With r2SCAN with HSE06 band edges, we obtain for O-site Cl (ClO) in Ti4Ba2O9F2 (C2/m, #12) (2a site (0, 0, 0), most favorable growth conditions for the defect) (remark: further charges may be stable) a defect formation energy at mid-gap of 0.63 eV.

Calculations on Sn6Au2PtNi (P2_1/c, #14) with r2SCAN meta-GGA yield a principal component of the electric field gradient at the platinum site of 11.8 ×10²¹ V/m² and a quadrupole asymmetry parameter for platinum of 0.18.

With r2SCAN meta-GGA, we obtain for Ta3P6TeO24 (R3, #146) a root-mean-square displacement of Ta along one axis at 298 K of 0.076 Å, a root-mean-square displacement of P along one axis at 298 K of 0.085 Å, a root-mean-square displacement of Te along one axis at 298 K of 0.085 Å and a root-mean-square displacement of O along one axis at 298 K of 0.128 Å.

Calculations on MnO5Se (C2/c, #15) with r2SCAN+SOC yield a Mn orbital magnetic moment (spin quantization axis along [301]) of -0.014 Bohr magnetons and a μ_orb of Mn (spins ∥ b) of -0.016 Bohr magnetons.

With r2SCAN meta-GGA, we obtain for L11 CuNi an antiferromagnetic-to-paramagnetic transition temperature of 160 K.

Calculations on MgSb4Te7 (P-3m1, #164) with r2SCAN+rVV10 yield an energy above the ground-state hull of 10 meV/atom.

With r2SCAN meta-GGA, we obtain for a neutral vacancy on the Nb sublattice (VNb) in CrNbP (Pnma, #62) (Nb-rich chemical potentials) (remark: ends as Cr on Nb's site beside a vacancy of Cr) a variation of the total magnetic moment of -5 Bohr magnetons.

Calculations on holes in Sn5Se7 (C2/m) with HSE06+SOC yield a thermopower at room temperature for a doping level of 1e+18 cm⁻³ of -6 μV/K, a thermopower at room temperature for a doping level of 1e+19 cm⁻³ of -6 μV/K, a thermopower at room temperature for a doping level of 1e+20 cm⁻³ of 2 μV/K and a thermopower at room temperature for a doping level of 1e+21 cm⁻³ of 12 μV/K.

Calculations on HfIr (P21/m) with r2SCAN meta-GGA yield a principal component of the electric field gradient at the hafnium site of 9.33 ×10²¹ V/m², a magnitude of CQ(Hf) of 760 MHz, a maximum hafnium nuclear quadrupole resonance (NQR) frequency of 154 MHz, a principal component of the electric field gradient at the iridium site of 7.29 ×10²¹ V/m² and a quadrupole asymmetry parameter for iridium of 0.64.

With r2SCAN meta-GGA, we obtain for Ba4ErRu3O12 (Cm) a Curie–Weiss temperature excluding 4f moments of -349 K.

Calculations on HfCuAu (I4mm) with r2SCAN meta-GGA yield a principal component of the electric field gradient at the hafnium site of 2.80 ×10²¹ V/m², a magnitude of CQ(Hf) of 228 MHz and a maximum hafnium nuclear quadrupole resonance (NQR) frequency of 48.9 MHz.

Calculations on K6Br5 (C2/m, #12) with r2SCAN+rVV10 yield a theoretical energy band gap of 0.6 eV.

With r2SCAN meta-GGA, we obtain for AlCuTeS (I2_12_12_1, #24) a hole polaron effective mass of 0.69 m₀.

With r2SCAN with HSE06 band edges, we obtain for Hf-site Al (AlHf) in Hf3GeO8 (I-42m, #121) (4d site at (0, 0.5, 0.25), at the chemical potential limit giving the lowest defect formation energy) a formation energy in the 0 charge state with the Fermi level at the valence band maximum of 2.08 eV and a formation energy in the -1 charge state with the Fermi level at the valence band maximum of 2.97 eV.

Calculations on O-site N (NO) in ThOSe (P4/nmm, #129) (at the allowed chemical potentials that minimize its formation energy) with r2SCAN with HSE06 band edges yield a formation energy in the 0 charge state with the Fermi level at the valence band maximum of 0.97 eV and a formation energy in the -1 charge state with the Fermi level at the valence band maximum of 0.98 eV.

With r2SCAN meta-GGA, we obtain for 33R-SiC (R3m) (remark: signs depend on the cell's orientation) a r51 Pockels coefficient of 0.29 pm/V, a r13 Pockels coefficient of 0.29 pm/V, a r33 Pockels coefficient of -0.24 pm/V and a r22 Pockels coefficient of -0.04 pm/V.